DFT results

| Crystal | System | Theory | Remark | Distance between O and the closest Ti atom [Å] |
|---|---|---|---|---|
| O_Ti in TiSi2(111) (C54 phase, Si-terminated, site depth 1.0 Å) | cell edges a₀ < b₀ < c₀, O sits off the site in the optimized structure | rev-vdW-DF2 | the clean surface is partly reconstructed | 2.20 |